Computed values

Crystal & System & Functional & Remark & Result \\
\hline
reaction Si(CH3)2(N(C(CH3)(NCH3))(CH3))* → Me-amd* + Si(CH3)2* on Ru(0001) & Me-amd: N,N'-dimethylacetamidinate & rev-vdW-DF2 & this method missed its lab check & E$_a$ from the adsorbed reactant 0.41 eV \\
the reaction SiHF3* → SiF3* + H* on Mo(321) & - & RPBE//rev-vdW-DF2 & the path may rise further; it probably has a faster way to split; only an estimate, as no saddle converged; the reactant is unbound in this method, so this means little & E$_a$ from the adsorbed reactant 0.40 eV \\
the reaction Mo(NH)F4* → MoF4* + NH* on Mo/N-terminated β-Mo2N(001) & - & RPBE//rev-vdW-DF2 & - & E$_a$ from the adsorbed reactant 1.64 eV \\
AlF$_2$* → AlF* + F* on the Al-terminated Al$_3$Ti(110) surface & - & rev-vdW-DF2 & this method missed its lab check & E$_a$ from the adsorbed reactant 0.59 eV \\
SiClF* decomposition to SiCl* + F* on the Si termination of C49-TiSi$_2$(021) in the a < c < b cell setting & - & rev-vdW-DF2 & this method missed its lab check & E$_a$ from the adsorbed reactant 0.84 eV \\
OH* dissociation into H* and O* on CH$_3$C-covered Rh(111) (CH$_3$C coverage 6.0 nm⁻²) & 1.01 nm² cell & optB88-vdW//rev-vdW-DF2 & the same calculation in rev-vdW-DF2 missed its lab check on clean surfaces' barriers & E$_a$ from the adsorbed reactant 0.98 eV; reverse E$_a$ relative to isolated adsorbed products 1.11 eV; ΔE$_a$,app (covered − clean), with gas-phase reference states 0.10 eV \\
AlBrI$_2$* → AlI$_2$* + Br* on the Al-terminated Al$_3$Ta(110) surface & - & rev-vdW-DF2 & this method missed its lab check & E$_a$ from the adsorbed reactant 0.39 eV; apparent activation energy relative to the gas-phase reactant -2.22 eV \\
reaction Al(CH3CH(CH2)CH3)2(EtCp)* → Al(CH3CH(CH2)CH3)(EtCp)* + CH3CH(CH2)CH3* on Al/Ni-terminated NiAl(110) & - & optB88-vdW//rev-vdW-DF2 & the same calculation in rev-vdW-DF2 missed its lab check & E$_a$ from the adsorbed reactant 0.19 eV; apparent activation energy relative to the gas-phase reactant -1.21 eV \\
decomposition of adsorbed CH$_3$C(CH$_3$)CH$_3$ to adsorbed CH$_3$C(CH$_2$)CH$_3$ and adsorbed H on the nitrogen-terminated (10-11) face of ε-TaN & - & RPBE//rev-vdW-DF2 & - & E$_a$ from the adsorbed reactant 0.06 eV \\
surface decomposition of SiH$_2$I* to SiHI* + H* on the Si termination of tetragonal-phase MoSi$_2$(112) & - & RPBE//rev-vdW-DF2 & - & E$_a$ from the adsorbed reactant 0.82 eV \\
reaction Co(iPr-dad)* → Co* + iPr-dad* on Si-terminated CoSi2(111) & iPr-dad: 1,4-diisopropyl-1,4-diazabutadiene & rev-vdW-DF2 & this method missed its lab check; the saddle has no imaginary mode on a rigid slab; the surface itself rearranges; a much lower path may exist; DFT didn't follow the whole path & E$_a$ from the adsorbed reactant 1.36 eV \\
dissociation step *CF$_3$C(O)CC(O)CF(O)O → *CF$_3$C(O)CCO + *OCFO on the (111) facet of Cu & - & r2SCAN+rVV10//rev-vdW-DF2 & the same calculation in rev-vdW-DF2 missed its lab check & E$_a$ from the adsorbed reactant 0.68 eV \\
dissociation of adsorbed CH$_3$O into adsorbed HCHO and an adsorbed H atom on Si-terminated IrSi(011) (axes b < a < c) & - & RPBE//rev-vdW-DF2 & - & E$_a$ from the adsorbed reactant 1.51 eV \\
reaction CH3OH* → CH3* + OH* on Ir(111) precovered with 1.9 (EtCp) per nm² & 1.61 nm² cell & r2SCAN+rVV10//rev-vdW-DF2 & the same calculation in rev-vdW-DF2 missed its lab check on clean surfaces' barriers & E$_a$ from the adsorbed reactant 1.95 eV; reverse E$_a$ relative to isolated adsorbed products 2.17 eV; apparent activation energy relative to the gas-phase reactant 1.28 eV \\
bond-breaking step that turns adsorbed TiBr$_2$ into adsorbed TiBr plus bromine adatom on N/Ti-terminated TiN(100) & - & r2SCAN+rVV10//rev-vdW-DF2 & the same calculation in rev-vdW-DF2 missed its lab check & E$_a$ from the adsorbed reactant 1.35 eV \\
the reaction SiFI2* → SiI2* + F* on Ni-terminated δ-Ni2Si(100) (axes b < a < c) & - & optB88-vdW//rev-vdW-DF2 & the same calculation in rev-vdW-DF2 missed its lab check & E$_a$ from the adsorbed reactant 1.51 eV \\
decomposition of adsorbed SiHOCH(CH$_2$N(CH$_3$)$_2$)(CH$_3$) to adsorbed dmap and adsorbed SiH on the Ni/Si-terminated (111) surface of NiSi & dmap: 1-dimethylamino-2-propoxide & optB88-vdW//rev-vdW-DF2 & the same calculation in rev-vdW-DF2 missed its lab check; the surface itself rearranges; the saddle has no imaginary mode on a rigid slab; the barrier may be too low, as DFT didn't follow the whole path & E$_a$ from the adsorbed reactant 0.01 eV \\
CH$_2$NH$_2$* → CH$_2$NH* + H* on the Si-terminated Mo$_3$Si(110) surface & - & rev-vdW-DF2 & this method missed its lab check & E$_a$ from the adsorbed reactant 1.27 eV \\
CH$_3$CHCO* → CH$_2$CHCO* + H* on Co(0001) & - & rev-vdW-DF2 & this method missed its lab check & E$_a$ from the adsorbed reactant 0.56 eV; apparent activation energy relative to the gas-phase reactant -1.06 eV \\
the reaction SiHN(CH3)2* → N(CH3)2* + SiH* on Si-terminated PtSi(011) (axes b < a < c) & - & rev-vdW-DF2 & this method missed its lab check & E$_a$ from the adsorbed reactant 0.56 eV \\
surface reaction Si(CH$_3$)$_3$(N(CH$_3$)$_2$)(ads) → Si(CH$_3$)$_3$(ads) + N(CH$_3$)$_2$(ads) on W(110) & - & RPBE//rev-vdW-DF2 & only an estimate, as no saddle converged; the reactant is unbound in this method, so this means little & E$_a$ from the adsorbed reactant 1.04 eV \\
dissociation of adsorbed Ta(N(CH$_3$)$_2$)5 into adsorbed Ta(N(CH$_3$)$_2$)4 and N(CH$_3$)$_2$ on Si-terminated TaSi$_2$(10-12) & - & RPBE//rev-vdW-DF2 & the reactant is unbound in this method, so this means little & E$_a$ from the adsorbed reactant 1.08 eV \\
C6* (ring) → C6* (chain) on NiSi$_2$(111) (Si-terminated) & chain-C6: a chain of bare carbon atoms, ring-C6: a ring of bare carbon atoms & RPBE//rev-vdW-DF2 & the surface itself rearranges & E$_a$ from the adsorbed reactant 0.63 eV \\
surface step Al(acac)I2(ads) → Al(acac)I(ads) + I(ads) on CoAl(110) (Al/Co termination) & acac: acetylacetonate & RPBE//rev-vdW-DF2 & an adsorbate has partly split; the barrier may be far too high, as the path may not begin at the reactant's lowest pose & E$_a$ from the adsorbed reactant 1.98 eV \\
reaction CO* → C* + O* on Ru/Si-terminated CsCl-type RuSi(110) & - & optB88-vdW//rev-vdW-DF2 & the same calculation in rev-vdW-DF2 missed its lab check; a much lower path may exist & E$_a$ from the adsorbed reactant 2.78 eV; apparent activation energy relative to the gas-phase reactant 1.06 eV \\
reaction Cu(iPr-amd)* → Cu* + iPr-amd* on Al-terminated θ-CuAl2(001) precovered with 6.6 CH3 per nm² & 1.83 nm² cell, iPr-amd: N,N'-diisopropylacetamidinate & optB88-vdW//rev-vdW-DF2 & the same calculation in rev-vdW-DF2 missed its lab check on clean surfaces' barriers; the surface itself rearranges; the layer rearranges into a higher form than its reference, and a lower one may exist & E$_a$ from the adsorbed reactant 1.25 eV; apparent activation energy relative to the gas-phase reactant -2.25 eV; ΔE$_a$,app (covered − clean), with gas-phase reference states 1.61 eV \\
transfer of one CH$_3$C(CH$_2$)CH$_3$ ligand from adsorbed Ir(CH$_3$C(CH$_2$)CH$_3$)F$_5$ onto the Al/Ir-terminated IrAl(110) surface to leave adsorbed IrF$_5$ & - & optB88-vdW//rev-vdW-DF2 & the same calculation in rev-vdW-DF2 missed its lab check; the path may rise further; only an estimate, as no saddle converged & E$_a$ from the adsorbed reactant 0.25 eV \\